Calculated properties

## cubic KRuBr6 (space group F-43m, cubic)
r2SCAN+rVV10 results
field gradient Vzz (K): 0.008 ×10²¹ V/m²
field gradient's asymmetry (K): 0.00
quadrupole coupling size (K): 0.012 MHz
highest NQR line (K): 0.006 MHz
field gradient Vzz (Ru): 0.014 ×10²¹ V/m²
field gradient's asymmetry (Ru): 0.00

## monoclinic La2CoSnO6 (space group C2/m, monoclinic)
r2SCAN+U results
field gradient Vzz (La): -14.5 ×10²¹ V/m²
field gradient's asymmetry (La): 0.72
quadrupole coupling size (La): 72.2 MHz
highest NQR line (La): 14.6 MHz
field gradient Vzz (Co): 9.68 ×10²¹ V/m²
field gradient's asymmetry (Co): 0.53

## Sr2CaZn9 (space group R-3m)
r2SCAN results
field gradient Vzz (Sr): -0.49 ×10²¹ V/m²
field gradient's asymmetry (Sr): 0.00
quadrupole coupling size (Sr): 3.58 MHz
highest NQR line (Sr): 0.596 MHz
field gradient Vzz (Ca): 1.59 ×10²¹ V/m²
field gradient's asymmetry (Ca): 0.00

## monoclinic SrAuSbTe3 (space group P2_1/m, monoclinic)
r2SCAN+rVV10 results
field gradient Vzz (Sr): 1.98 ×10²¹ V/m²
field gradient's asymmetry (Sr): 0.12
quadrupole coupling size (Sr): 14.6 MHz
highest NQR line (Sr): 2.43 MHz
field gradient Vzz (Sb): -6.60 ×10²¹ V/m²
field gradient's asymmetry (Sb): 0.13